Calculated properties

At the LAK on r2SCAN geometries level, a Zn atom (bonded to 4 O; 3.90 Å from the defect) at interstitial H (charge -1; as a hydroxyl; nearest metals Ga at 2.5 Å, Zn at 2.7 Å, In at 2.8 Å, In at 3.1 Å and In at 3.1 Å) in underdense amorphous InGaZnO4 of density 4.75 g/cm³ (remark: such values missed their lab check; a learned potential made the glass; metals trap two of the electrons, and in HSE06 such forms are almost never as stable as charge +1; includes a lasting rearrangement of the glass) shows a ⁶⁷Zn C_Q of 41.8 MHz.
At the HSE06 on r2SCAN geometries level, a Zn atom (bonded to 4 O; 3.82 Å from the defect) at an O vacancy holding one H (charge +1; as H on metal; the missing O was bonded to 1 In and 3 Zn; nearest metals Zn at 1.8 Å, In at 2.1 Å, Zn at 2.3 Å, Zn at 2.5 Å and Zn at 3.6 Å) in amorphous In-Ga-Zn oxide (In:Ga:Zn = 1:1:2) (remark: such values missed their lab check; a learned potential made the glass) shows a ⁶⁷Zn C_Q of 26.3 MHz.